DFT results

OsAl (Pm-3m, cubic), vacancy-mediated ruthenium diffusion, on Os's site, paired with a vacancy of Os | optB86b-vdW on r²SCAN geometries (remark: not checked against measurements) | impurity–vacancy binding energy (positive if attractive): 0.03 eV